compound, space group, theory, DOS effective mass md* of the conduction band [m_e], effective conduction band density of states (300 K) [per cm³], energy distance to the next-lowest conduction band with the same spin orientation [eV], hole mass [m_e], density of states effective mass of holes [m_e], NV (300 K) [per cm³]
Ca2BiCrO6, "P2_1/m, no. 11", r²SCAN+U, 0.77, 1.7e+19, 1.05, 9.6, 9.4, 7.3e+20